DFT (r2SCAN) run on Au2Pd3Mn3 (Cmmm) finished: magnetization = 0.47 T, DOS spin polarization at E_F = 35 %
r2SCAN+rVV10 run on IrCs2Cl5F (I4mm) finished: magnetization = 0.046 T
DFT (r2SCAN) run on Ga6Fe6Zr (Immm) finished: magnetization = 0.90 T, DOS spin polarization at E_F = 42 %
DFT (r2SCAN) run on CuIrGd (Imma) finished: magnetization = 1.62 T, DOS spin polarization at E_F = 20 %